First-principles data

1. MoSi2-type CuHf2, zirconium at the hafnium position, on 1 of 18 sublattice sites: GGA-PBEsol mean density of states in a window of roughly ±0.4 eV centred on EF 0.608 states/eV per atom
2. Ti2HgSn (Pmmm), Bi substituting for Sn, 12.5% Bi: GGA-PBEsol mean density of states in a window of roughly ±0.4 eV centred on EF 0.831 states/eV per atom
3. Heusler SnFe2Ti, cobalt at the iron position, Co doping level: 12.5%: GGA-PBE mean density of states in a window of roughly ±0.4 eV centred on EF 0.423 states/eV per atom, total spin magnetic moment of the cell 0.908 μ_B, largest local magnetic moment (spin contribution) 0.731 μ_B
4. tetragonal Sn5CuO6 (P4mm, no. 99), gallium at the tin position (site 3 of 5), Ga doping level: 20%: rev-vdW-DF2 mean density of states in a window of roughly ±0.4 eV centred on EF 0.131 states/eV per atom
5. tetragonal Zr2Si3Ge5 (I-4m2, no. 119): GGA-PBE mean density of states in a window of roughly ±0.4 eV centred on EF 0.523 states/eV per atom
6. rhombohedral Al2Zr5C3 (R-3m, no. 166), tantalum at the zirconium position (site 1 of 3), Ta doping level: 6.67%: GGA-PBEsol mean density of states in a window of roughly ±0.4 eV centred on EF 0.346 states/eV per atom
7. hexagonal Hg2La (P6/mmm, no. 191), neutral boron in an interstitial position, 36-atom simulation cell: r²SCAN mean density of states in a window of roughly ±0.4 eV centred on EF 0.627 states/eV per atom
8. trigonal C2As2Te (P-3m1, no. 164), sulfur at the tellurium position, on 1 of 7 sublattice sites: r2SCAN+D3(BJ) mean density of states in a window of roughly ±0.4 eV centred on EF 0.236 states/eV per atom